* Re cluster with 5 atoms on Cu(100), lowest-energy non-flat-lying structure: r2SCAN+rVV10 shortest Re-Re distance within the cluster 2.43 Å, shortest distance to a surface Cu atom 2.56 Å, net Bader charge on the cluster 0.40 e, net Hirshfeld spin moment on the cluster 0.0 μB, adhesion energy against the free cluster frozen in this shape (positive if bound) 12.35 eV